DFT results

Formula  Space group  Method  Remark  Lowest zone-centre optic mode frequency (negative when imaginary) [1/cm]
orthorhombic C13H9NSe  P212121  MACE-MPA-0+D3(BJ) (machine-learned potential)  doubtful: it relaxed to a cell whose proportions differ from the given one's by over 8%  20.93
tetragonal MnIr2Zn  P4/mmm  MACE-MPA-0 (machine-learned potential)  not the ground state  82.55
tetragonal MgHf2Ni9  P4/mmm  PET-OMat-S (machine-learned potential)  -  83.04
orthorhombic FeSeO4  Cmcm  DFT (PBEsol)  not the ground state; doubtful  -40.97